compound  space group  case  method  remark  result
vacant O site near the junction of SiO2 with the (110) surface of Si  -  5.5 Å deep in the a-SiO2 layer measured from interface 2, bonded to 2 Si  HSE06 hybrid DFT  one site in one model  net spin moment (charge state +1) 1 μB; shortest distance across the vacancy, Si-Si (charge state +1) 4.48 Å; largest Hirshfeld spin of one atom, on Si (charge state +1) 0.70 μB
dried amorphous SiO2, with strained, exposed Si and 1.4 free OH per nm²  -  reaction SnCl4 → SnCl3* + Cl* (opening one of the surface's Si-O bonds), 1.45 nm² cell, gas at 10 Pa  transition-state theory on optB88-vdW//r²SCAN+rVV10  r2SCAN+rVV10 missed its lab check on sticking probabilities; an unconfirmed saddle; one patch of a glass that a learned potential made; the slab has a lower form; with estimated vibrations  log10 of the net rate per site in s⁻¹, ignoring competing reactions (150 °C) 1.9; log10 of the net rate per site in s⁻¹, ignoring competing reactions (250 °C) 1.6; log10 of the net rate per site in s⁻¹, ignoring competing reactions (350 °C) 1.4; log10 of the net rate per site in s⁻¹, ignoring competing reactions (450 °C) 1.2
initially bare monoclinic ZrO2(-111), after adsorbing 3.0 HF per nm²  -  1.33 nm² cell  HSE06//r²SCAN+rVV10  a rebuilt layer, which a real surface needn't reach  shift of the vacuum level from the unmodified surface (against the potential deep in the slab) -0.33 eV
SiBrI* on Si-terminated Mo5Si3(110)  -  -  r²SCAN+rVV10//rev-vdW-DF2  the same calculation in rev-vdW-DF2 missed its lab check  formation energy (against HBr(g), SiH4(g), HI(g) and H2(g)) -2.92 eV
an isolated pair of neutral C and Nb atoms  -  lowest electronic state found, spin-unrestricted  scalar-relativistic r²SCAN  -  expectation value of S² (0.125 Å apart) 0.75; expectation value of S² (0.15 Å apart) 0.75; expectation value of S² (0.2 Å apart) 0.75; expectation value of S² (0.25 Å apart) 0.75; expectation value of S² (0.3 Å apart) 3.76; expectation value of S² (0.35 Å apart) 3.76
CH3N adsorbed at the Al-terminated γ-TiAl(110) surface  -  -  rev-vdW-DF2  -  net Bader charge on the adsorbate -1.52 e; work function change on adsorption (one adsorbate per 1.37 nm²) -0.25 eV; highest harmonic wavenumber of the adsorbate 2949 cm-1
otherwise H-covered Si(001) with a (2×1) reconstruction  -  reaction SiH3* + H* → SiH2* + H2(g) (elimination from an adsorbed fragment; the group's H leaves with the other site's H, and its Si atom bonds to that site) at neighbouring atoms of two dimers in one row (Si-SiH3 and Si-H), A = 2.36 nm² per surface cell  ωB97M-V//r²SCAN+rVV10  not checked against measurements  activation barrier 3.51 eV; reverse barrier (from the adsorbed products) 2.17 eV
wurtzite GaN  P63mc  interstitial H, charge 0, spin 1/2, about C3v symmetry, nucleus: Ga with 4 N at 1.95 Å, 3.97 Å from the atom with the most spin, mean of 3 alike  PBEsol on HSE06 geometries  this charge is never the stable one  quadrupole coupling eQVzz/h of ⁶⁹Ga 1.64 MHz; net spin on the atom (in its Voronoi cell) 0.003 electrons
aqueous conversion of [Ti(C4H5O4)(OH)3(H2O)] (distorted octahedral, singlet, ligand bound by 2 carboxyl O, protonated at carboxyl O) to [Ti(C4H5O4)(OH)3(H2O)2] (octahedral, singlet, ligand bound by 1 carboxyl O, protonated at carboxyl O)  -  balanced by liquid water; ligand, in any protonation state: succinate  r²SCAN-D4/SMD//B3LYP-D4 with no outer waters  not checked against measurements  standard Gibbs energy change at 25 °C -0.1 kJ/mol
gold (Au)  Fm-3m, cubic  freestanding 1.75 nm (110) film, 12-atomic-layer-thick film  RPBE on rescaled r²SCAN geometries  not checked against measurements  excess energy over the bulk crystal (0 K) 0.087 eV/atom; excess energy per nominal surface area (0 K) 0.67 J/m²
wurtzite AlN  P63mc  B on Al's site next to interstitial H, charge +1, Cs symmetry, atom: the defect's H, with 1 N as neighbours  r2SCAN meta-GGA  -  single-atom (Einstein) wavenumber (stiffest axis, with all other atoms held) 3427 cm-1; single-atom (Einstein) wavenumber (middle axis, with all other atoms held) 669 cm-1; single-atom (Einstein) wavenumber (softest axis, with all other atoms held) 598 cm-1
SiHF2 adsorbed on Si-terminated CoSi2(111)  -  -  RPBE//rev-vdW-DF2  the same calculation in rev-vdW-DF2 missed its lab check  formation energy (against HF(g), SiH4(g) and H2(g)) -2.60 eV
In-Ga-Zn oxide (amorphous, 2:2:1 metal atomic ratio)  -  Ga atom (bonded to 5 O at 1.89 to 2.00 Å), sample 6, generated by quenching, no defect introduced  r2SCAN meta-GGA  such values missed their lab check; a learned potential made the glass  quadrupole coupling C_Q of ⁷¹Ga 20.1 MHz; field-gradient asymmetry η 0.71
amorphous In-Ga-Zn oxide (In:Ga:Zn = 1:1:4)  -  O atom (bonded to 1 In, 1 Ga and 2 Zn; 2.87 Å from the defect) at interstitial H (charge +1; as a hydroxyl; nearest metals Ga at 2.5 Å, Zn at 2.5 Å, Zn at 2.6 Å, Zn at 2.7 Å and In at 2.8 Å)  r2SCAN meta-GGA  such values missed their lab check; a learned potential made the glass  quadrupole coupling C_Q of ¹⁷O 2.05 MHz; field-gradient asymmetry η 0.61
the reaction ZnCl2* → ZnCl* + Cl* on Ni(111)  -  -  rev-vdW-DF2  this method missed its lab check  activation barrier from the adsorbed reactant 0.05 eV; energy of the transition state relative to the gas-phase reactant -1.64 eV
gas-phase electron-impact dissociative ionization WF(OH) + e⁻ → F⁺ + W(OH) + 2e⁻  -  -  r²SCAN-D4//ωB97X-D3(BJ)  not checked against measurements; a ground state's spin is unsure  thermochemical threshold energy at 0 K 23.88 eV